Computed values

Ga2 Li2 S3 Se1 in No. 5 by r2SCAN+D3(BJ)-ATM -> direction-averaged optical dielectric constant 4.790, static refractive index n(0) averaged over directions 2.189
CaZnSiTe4 in I-4 by BLYP+U -> direction-averaged optical dielectric constant 6.850, static refractive index n(0) averaged over directions 2.617
Ag1 Cd2 In1 S4 in No. 121 by DFT-PBEsol (remark: doubtful) -> direction-averaged optical dielectric constant 7.459, static refractive index n(0) averaged over directions 2.731
Ca1 O4 Sn1 Sr1 in No. 26 by r2SCAN+D3(BJ)-ATM -> direction-averaged optical dielectric constant 3.675, static refractive index n(0) averaged over directions 1.917
Mg3 O2 Se1 in No. 71 by PBEsol+D3(BJ) (remark: doubtful) -> direction-averaged optical dielectric constant 4.629, static refractive index n(0) averaged over directions 2.151
Al1 In1 S2 in No. 15 by DFT-PBEsol (remark: doubtful) -> direction-averaged optical dielectric constant 10.08, static refractive index n(0) averaged over directions 3.175
Cu1 K2 Rb1 Se2 in No. 139 by DFT-PBEsol -> direction-averaged optical dielectric constant 3.516, absorption edge at α = 10 μm⁻¹ 3.041 eV, optical reflectivity at a wavelength of 589 nm 14.40 %, real refractive index (589 nm) 2.223, imaginary refractive index (589 nm) 0.024, real refractive index (193 nm) 1.290
Ag1 Cu1 Fr2 O4 in No. 38 by DFT-r2SCAN -> direction-averaged optical dielectric constant 3.855, static refractive index n(0) averaged over directions 1.964
C1 F2 Y2 in No. 164 by DFT-PBEsol (remark: doubtful) -> direction-averaged optical dielectric constant 7.140, static refractive index n(0) averaged over directions 2.672
Ga3P2Sb in Imm2 by DFT-PBEsol (remark: doubtful) -> direction-averaged optical dielectric constant 13.37, static refractive index n(0) averaged over directions 3.656
In1 Lu1 O6 Zn3 in No. 160 by DFT-PBEsol (remark: doubtful) -> direction-averaged optical dielectric constant 4.920, static refractive index n(0) averaged over directions 2.218
Cl6 Hf1 Rb2 in No. 148 by DFT-PBEsol -> direction-averaged optical dielectric constant 2.991, static refractive index n(0) averaged over directions 1.730, extraordinary minus ordinary refractive index 0.000
BaAlInO4 in P63 by r2SCAN+D3(BJ) -> direction-averaged optical dielectric constant 3.193, static refractive index n(0) averaged over directions 1.787, extraordinary minus ordinary refractive index -0.047
Al1 Ga3 P4 in No. 38 by DFT-r2SCAN -> direction-averaged optical dielectric constant 8.442, static refractive index n(0) averaged over directions 2.905
GePbS4 in I-4 by DFT-PBEsol (remark: doubtful) -> direction-averaged optical dielectric constant 8.154, static refractive index n(0) averaged over directions 2.856
Cd1 S1 in No. 186, P = 3 GPa by DFT-PBEsol (remark: doubtful) -> direction-averaged optical dielectric constant 6.346, static refractive index n(0) averaged over directions 2.519; vs lab value: Cd1 S1 (phase not stated) at ambient pressure: refractive index = 2.5 (average index, visible); Cd1 S1 (wurtzite, P63mc) at ambient pressure: electronic permittivity = 5.32 (298 K)